Computed values

crystal, symmetry, case, functional, mean distance from W to its 4 nearest neighbours [Å], mean distance from Mo to its 4 nearest neighbours [Å]
Ba₂MoO₈W, P2/c, 2:2 superlattice, DFT-HSE06, 1.783, 1.762